Computed values

At the r2SCAN level, Mo3O12Sb2 (010) (Pbcn) shows an E_vac − E_VBM of 8.30 eV.